With RPBE//rev-vdW-DF2, we obtain for the reaction Si2Cl6* → SiCl2SiCl3* + Cl* on Si-terminated CoSi2(111) precovered with 2.7 (EtCp) per nm² (1.49 nm² cell) (remark: the barrier may be too high, as the path starts above the reactants' lowest state; the layer rearranges into a higher form than its reference, and a lower one may exist; the barrier may be too low, as DFT didn't follow the whole path; the reactant is unbound in this method, so this means little) an activation barrier from the adsorbed reactant of 2.71 eV. Calculations on the band of the Ge-H stretch of GeH bonded to three Si (one mode per cell) at the reacting site before the step Cl* + H* → HCl(g) (at the two atoms of one dimer (Si-Cl and Ge-H)) on otherwise pristine 2×1-reconstructed silicon (001) surface (slab model with a cell area of 2.4 nm²) with r²SCAN+rVV10 (remark: not checked against measurements) yield an infrared intensity (per cell, field normal to the surface) of 16 km/mol. With LAK on r²SCAN geometries, we obtain for an In atom (neighbours O at 2.18, 2.19, 2.30, 2.37 and 2.45 Å; H at 1.72 Å; nearest metal Ga at 3.10 Å; 1.72 Å from the defect) at an O vacancy with one H 3.2 Å away (charge -1; as H on metal; the missing O was bonded to 2 In, 1 Ga and 1 Zn; the metals nearest to the vacant site are Ga at 1.5 Å, In at 1.9 Å, In at 2.1 Å, Ga at 3.7 Å and In at 3.8 Å) in amorphous phase of In-Ga-Zn-O with 4:1:1 cation stoichiometry (remark: such values missed their lab check, which had only other elements; a learned potential made the glass; it may ionize in a larger cell; metals trap two of the electrons, and in HSE06 such forms are almost never as stable as charge +1; includes a lasting rearrangement of the glass) a quadrupole coupling C_Q of ¹¹⁵In of -401 MHz and a field-gradient asymmetry η of 0.41. Calculations on the reaction Hf-O + HCl → Hf-Cl + H-O of one molecule with one Hf-O bond in Hf2Si2O5N2 in non-crystalline form (lowest among the bonds of this kind examined) with r²SCAN on r²SCAN+rVV10 geometries (remark: the same calculation in r2SCAN+rVV10 missed its lab check on reaction energies; a learned potential made the glass; the search is unsure in glasses with a metal; the attacked bond doesn't fully break) yield a reaction energy (from the free gas and the empty glass, negative if favourable) of -1.51 eV. With r²SCAN-D4/SMD//B3LYP-D4 with 12 explicit outer waters, we obtain for the displacement of 3 H2O from [Bi(NO3)(H2O)7]²⁺(aq) by NO3⁻(aq) to form [Bi(NO3)2(H2O)4]⁺(aq) (ligand, in any protonation state: nitrate) (remark: the same calculation in ωB97M-V/SMD missed its lab check; the method's mean absolute error on like measurements is 2.9 log units; a species often fell apart among outer waters; a structure keeps a stray imaginary mode) a log10 of the binding constant at 25 °C of 3.2. Calculations on β-phase Si3N4(0001) with 6.0 nm⁻² OH and 6.0 nm⁻² NH, with 4.0 nm⁻² OH exchanged for Br (in-plane supercell area: 1.50 nm2) with r²SCAN+rVV10 (remark: from a provisional projection; the starting surface has a lower form) yield a mean Br-Si ICOHP (added Br bonded to 1 Si) of -6.53 eV and a mean Br-Si bond order ICOBI (added Br bonded to 1 Si) of 0.85. With r²SCAN ΔSCF on r²SCAN+rVV10 geometries, we obtain for a C atom (bonded to 3 H and Al; one of 2 alike) of intact adsorbed AlMe3 on fluorinated m-HfO2(-111) at a coverage of 18.3 F atoms nm⁻² (at a coverage of 0.76/nm²) (remark: its lab check passed, but had no case like this; the surface is metastable, as it has a lower form; partly dissociated, with a bond stretched by over 18%; at best metastable, as a reacted form is lower; a bond of the surface opens) a core-level C 1s binding energy (from the vacuum level of the adsorbate-free surface, calibrated to one measured line) of 289.66 eV. Calculations on a silicon vacancy close to the Si(001)/Al2O3 interface (8.6 Å into the Si from interface 2, the lower (001) face of Si against Al2O3, at a site bonded to 4 Si) with TASK (remark: one site in one model; a nearby site is lower; a lower state of another sort isn't counted; not converged with the cell's size; the same calculation in HSE06 missed its lab check) yield a transition level above valence band of Si (-1/-2) of 0.79 eV. With G0W0@ωB97X-D3(BJ)//ωB97X-D3(BJ), we obtain for gaseous SnFI3 (name: fluorotriiodotin) (remark: not checked against measurements) a binding energy of occupied level 8 (counted from the highest, with levels of like energy grouped) of 21.7 eV, a binding energy of occupied level 9 (counted from the highest, with levels of like energy grouped) of 22.4 eV and a binding energy of occupied level 10 (counted from the highest, with levels of like energy grouped) of 35.3 eV. Calculations on the reaction SiH2(g) + H* → SiH3* (insertion in a surface bond) at a surface N atom on H-covered InN(000-1) (H on three top atoms in four, 1.30 nm² cell) with RPBE//r²SCAN+rVV10 (remark: not checked against measurements; a higher saddle may lie on the way; a lower path may exist; a structure isn't fully relaxed) yield a transition-state energy (relative to the separated reactants) of 0.48 eV. Calculations on an O atom (in CO; bonded to C) of the adsorbed product of the step Ni(CO)4 → Ni(CO)3* + CO* on Al(111) (clean surface) (at a coverage of 0.91/nm²) with r²SCAN+rVV10 (remark: the product may have lower forms) yield a bond length O-C of 1.15 Å and a height above the adsorbate-free surface's top heavy atom of 3.1 Å. With r²SCAN+rVV10, we obtain for O on Te's site beside O on Te's site across the layer in free-standing monolayer 2H-MoTe2 (remark: not checked against measurements) a binding energy (positive if they attract) (between neutral defects) of 0.40 eV. Calculations on an H atom (neighbours In at 1.83 Å (which has 5 O), In at 2.29 Å (5 O); nearest O at 2.57 and 2.58 Å) at interstitial H (charge -1; as H on metal; nearest metals In at 1.8 Å, In at 2.3 Å, In at 2.7 Å, In at 3.0 Å and Ga at 3.2 Å) in amorphous phase of In-Ga-Zn-O with 3:1:1 cation stoichiometry with HSE06 on r²SCAN geometries (remark: such values missed their lab check, which had only other elements; a learned potential made the glass; usually not the lowest form at this charge) yield a quadrupole coupling C_Q of ²H of 0.043 MHz and a field-gradient asymmetry η of 0.35. With ωB97X-D3(BJ), we obtain for the reactant complex of the gas-phase oxidative addition Ru(cymene) + CH3OH → RuH(cymene)(CH3O) (triplet; cymene: p-cymene) a O-H distance (bond that the reaction breaks) of 0.96 Å, a O-H Mayer bond order (bond that the reaction breaks) of 0.96, a Ru-O distance (bond that the reaction forms) of 2.26 Å, a Ru-O Mayer bond order (bond that the reaction forms) of 0.19, a Ru-H distance (bond that the reaction forms) of 2.77 Å and a Ru-H Mayer bond order (bond that the reaction forms) of 0.00. With r²SCAN, we obtain for interstitial Rh in 4H-SiC (P63mc) (4H polytype, charge +3, atom: C with 4 Si at 1.92 to 2.00 Å and 1 Rh at 2.20 Å, 2.2 Å from the defect) a Bader charge of C (ground state) of -2.38 e and a change in the Bader charge of C (from the perfect crystal) of 0.35 e. With HSE06 ΔSCF on r²SCAN geometries, we obtain for Ti on Ga's site in zinc-blende GaP (F-43m) (charge +1, atom: P with 1 Ti at 2.39 Å and 3 Ga at 2.39 Å, 2.4 Å from the defect) (remark: such values missed their lab check, which had only other elements; one k-point can split like atoms by about 0.3 eV) a core-level P 2p binding-energy shift (relative to the perfect crystal) of 0.21 eV. Calculations on O-vacancy defect in a-In-Ga-Zn-O of metal composition In:Ga:Zn = 2:3:1 (atomic) (structure 8, 174 atoms per cell) with HISS + transition-state theory with r²SCAN prefactors (remark: a learned potential made the glass; not checked against measurements; corrected for the glass's own relaxation) yield an activation energy of the defect's diffusivity (charge +2, 100 to 400 °C) of 1.60 eV and a log10 of the diffusivity's Arrhenius prefactor in cm²/s (charge +2, 100 to 400 °C) of 0.1. Calculations on F_O-doped Zn2SnO4 (P4122) at 1.56% O-site occupancy, 7.7×10²⁰ cm⁻³ (q = 0 dopants repeated periodically, site bonded to 3 Zn and 1 Sn, r2SCAN lattice constants of the undoped host, site point group 1, spin-orbit omitted) with TASK on r²SCAN geometries (remark: not checked against measurements; another form is close in energy, and other methods may prefer it) yield a dopant scattering potential for electrons (rms matrix element times cell volume, between states 0.63 Å⁻¹ apart and 1.11 eV from the band edge) of 56 eV Å³. Calculations on oxygen vacancy with 2 incorporated hydrogen atoms near the interface of amorphous Al2O3 on amorphous SiO2 (2.6 Å into the a-Al2O3 from interface 1) with r²SCAN (remark: one site in one model; a metastable level in HSE06; the passivant doesn't stay bonded at the defect; includes a wider rearrangement of the stack; the same calculation in HSE06 missed its lab check) yield a transition level above valence band of amorphous Al2O3 (+2/+1) of 3.71 eV. With LAK on r²SCAN geometries, we obtain for an O atom (bonded to 1 In and 3 Zn; 3.14 Å from the defect) at an O vacancy (charge 0; the missing O was bonded to 1 In and 3 Zn; nearest metals Zn at 1.7 Å, In at 1.8 Å, Zn at 2.1 Å, Zn at 2.2 Å and Zn at 3.2 Å) in amorphous InZnO_x (In/Zn = 1/5) (remark: such values missed their lab check; a learned potential made the glass; includes a lasting rearrangement of the glass) a quadrupole coupling C_Q of ¹⁷O of 3.28 MHz. Calculations on H_i point defect near the interface of a-HfO2 on a-In2O3 (within amorphous In2O3, 3.2 Å off interface 1, attached to 1 O in charge state q = +1, to 1 In in charge state q = -1, electron chemical potential at the VBM of a-In2O3, H2 molecules as reference) with HISS (remark: one site in one model; not checked against measurements) yield a formation energy (charge +1) of -3.97 eV. Calculations on HBr on GaN(0001) with one in four top Ga atoms left bare and the other three H-capped (coverage 0.95 per nm², reacted: split into Br (on Ga) and H2 (with H from the surface, unbound), 1 Br-H bond opened) with RPBE-D3//r²SCAN+rVV10 (remark: not checked against measurements; the slab has an unscreened polarization field; other products may be lower) yield a reactive adsorption energy from the gas (negative if exothermic) of -1.47 eV. Calculations on a bilayer of GaSe-type In2SeTe (Se-In-In-Te from the bottom) in AbbA CbbC stacking (stacking order: bottom → top, anions: uppercase) with HSE06-D3(BJ) on r²SCAN+rVV10 geometries (remark: not checked against measurements; sensitive to the layer spacing, which this method didn't relax) yield an energy relative to AbbA BaaB stacking of -14.74 meV per unit cell. Calculations on the first intermediate in the aqueous cleavage of the Si-O bond of Si(CH3)(OH)2-OSi(OH)3 (a cluster model of a low-k organosilicate) by HF2⁻ with NH4⁺ (3 further explicit waters, etchant at 1 mol/L, its parts already together, associative path; at this point: adduct) with B3LYP-D4/C-PCM yield a Si-O distance (bond to the leaving group) of 1.654 Å, a Si-F distance (new bond) of 1.738 Å and an angle between the new bond and the bond to the leaving group of 93 degrees.